Calculated properties

Hf2N2O [I4/mmm]
functional: HSE06
remark: doubtful: the pseudopotential, basis or grid may have caused an error
calculated smallest direct gap: 2.917 eV

SrTiO3 [Pnma], on the lattice of CaTiO3
functional: r²SCAN
remark: doubtful: two programs disagree under PBEsol
static permittivity: 106.2
lab value: unstrained SrTiO3 (perovskite, Pm-3m): static permittivity = 300 (298 K)